Q: What does HSE06@PBE give for corundum-type gallium sesquioxide (+1% (0001) biaxial strain, out-of-plane dimension fixed)?
A: The computed band-gap energy is 3.72 eV.
Experimentally, unstrained Ga2O3 (α, corundum, R-3c) has a band gap of 5.1 eV.

Task: estimate the PBE+D3(BJ) result for SnZnO2 (Pm) (at 16 GPa).
Answer: volume 12.5 Å^3/atom